Simulation summary

1. polar Pca2₁ phase of Hf0.5Zr0.5O2 with 3.12 cat.% Ba and compensating vacancies on 1.56% of O sites, (001) epitaxial film, biaxial strain of -1%, alloy modelled by one Zr16Hf15BaO63 SQS, spatially uniform switching via a tetragonal structure: r2SCAN (remark: the same calculation in r2SCAN+rVV10 missed its lab check; real films switch at far lower fields) intrinsic coercive field for forward switching, from the steepest slope of the energy path 12.8 MV/cm, theoretical intrinsic coercivity from the steepest slope of the polarization-reversal path, backward 4.7 MV/cm